First-principles data

bare Pt(111) surface, C atom (in C5MoO5; bonded to O and Mo; one of 2 alike) of the adsorbed product of the step Mo(CO)6 → Mo(CO)5* + CO*, coverage = 0.94/nm2 by PBEsol ΔSCF on r2SCAN+rVV10 geometries (remark: its lab check passed, but had no case like this; the program warned about the relaxation's electronic state; the product may have lower forms) => BE(C 1s) relative to the Fermi edge with single-line experimental calibration 285.69 eV
TiSi₂(001) (Strukturbericht C54, clean surface), C atom (bonded to 2 F and C) of intact adsorbed hexafluorobutadiene, coverage = 0.64/nm2 by r2SCAN ΔSCF on r2SCAN+rVV10 geometries (remark: its lab check passed, but had no case like this; the thin slab distorts; the surface is metastable, as it has a lower form; at best metastable, as a reacted form is lower) => BE(C 1s) relative to the Fermi edge with single-line experimental calibration 289.15 eV
bare amorphous InGaZnO₄ substrate, C atom (bonded to 3 H and C) of intact adsorbed EtSH, coverage = 0.86/nm2 by PBEsol ΔSCF on r2SCAN+rVV10 geometries (remark: its lab check passed, but had no case like this; one small patch, and a learned potential made the glass; at best metastable, as a reacted form is lower) => C 1s binding energy (referenced to the vacuum level of the adsorbate-free surface, calibrated to one measured line) 290.47 eV
beta-Si₃N₄ (0001) (clean surface), C atom (bonded to H and 2 C, and to N of the surface; C-C 1.46 to 1.57 Å, C-surface N 1.54 Å) of intact adsorbed aniline, coverage = 0.67/nm2 by r2SCAN ΔSCF on r2SCAN+rVV10 geometries (remark: its lab check passed, but had no case like this; the surface is metastable, as it has a lower form) => C 1s binding energy (referenced to the vacuum level of the adsorbate-free surface, calibrated to one measured line) 292.09 eV
low-cristobalite SiO₂ (101) facet terminated by single silanols at 4.9/nm², C atom (in a molecule with no bond to the surface; bonded to 2 H, N and C; one of 2 alike) of intact adsorbed trimethyl(pyrrolidino)silane, coverage = 0.61/nm2 by HSE06 ΔSCF on r2SCAN+rVV10 geometries (remark: its lab check passed, but had no case like this) => C 1s binding energy (referenced to the vacuum level of the adsorbate-free surface, calibrated to one measured line) 291.25 eV
bare monoclinic HfO2(-111), C atom (in C4F5; bonded to 2 F and C, and to O of the surface) of reacted hexafluorobutadiene (split into C4F5 (on Hf and O) and F (on Hf)), coverage 0.76 per nm² by PBEsol ΔSCF on r2SCAN+rVV10 geometries (remark: its lab check passed, but had no case like this; other products may be lower) => C 1s binding energy (referenced to the vacuum level of the adsorbate-free surface, calibrated to one measured line) 296.35 eV
bare Cu(111) surface, C atom (bonded to 2 O and C) of intact adsorbed EtCOOH, coverage = 1.14/nm2 by RPBE ΔSCF on r2SCAN+rVV10 geometries (remark: its lab check passed, but had no case like this) => BE(C 1s) relative to the Fermi edge with single-line experimental calibration 287.54 eV
Mo(110)-(2×1) with 0.5 ML of O in threefold hollow sites, C atom (bonded to O and W, and to 3 Mo of the surface) of intact adsorbed W(CO)6, coverage = 0.89/nm2 by r2SCAN ΔSCF on r2SCAN+rVV10 geometries (remark: its lab check passed, but had no case like this; at best metastable, as a reacted form is lower) => BE(C 1s) relative to the Fermi edge with single-line experimental calibration 284.43 eV
bare W(110) surface, C atom (bonded to H, 2 C and Ru; one of 3 alike) of intact adsorbed (2,4-dimethylpentadienyl)(ethylcyclopentadienyl)ruthenium, coverage = 0.88/nm2 by RPBE ΔSCF on r2SCAN+rVV10 geometries (remark: its lab check passed, but had no case like this; partly dissociated, with a bond stretched by over 18%) => BE(C 1s) relative to the Fermi edge with single-line experimental calibration 284.65 eV
clean GaN(101̄0) slab, C atom (in C3H9Si; bonded to 3 H and Si; C-Si 1.86 Å; one of 2 alike) of the adsorbed product of the step SiMe3(NMe2) → SiMe3* + NMe2*, coverage = 1.01/nm2 by r2SCAN ΔSCF on r2SCAN+rVV10 geometries (remark: its lab check passed, but had no case like this; the product may have lower forms) => C 1s binding energy (referenced to the vacuum level of the adsorbate-free surface, calibrated to one measured line) 288.62 eV
Ru(0001) with a quarter monolayer of atomic oxygen adsorbed at hcp hollows in a (2×2) arrangement, C atom (bonded to N and 2 C; 2.1 Å above the adsorbate-free surface's top heavy atom) of intact adsorbed benzotriazole, coverage = 0.99/nm2 by PBEsol ΔSCF on r2SCAN+rVV10 geometries (remark: its lab check passed, but had no case like this) => BE(C 1s) relative to the Fermi edge with single-line experimental calibration 285.43 eV
bare Rh(111) surface, C atom (in C2H6NSi; bonded to 3 H and N; one of 2 alike) of reacted SiH3(NMe2) (split into C2H6NSi (on Rh) and 3 × H (on Rh)), coverage = 1.01/nm2 by PBEsol ΔSCF on r2SCAN+rVV10 geometries (remark: its lab check passed, but had no case like this; other products may be lower; the hole is probably overscreened in this small cell; a charge-transfer final state, so the main line may lie higher) => BE(C 1s) relative to the Fermi edge with single-line experimental calibration 285.73 eV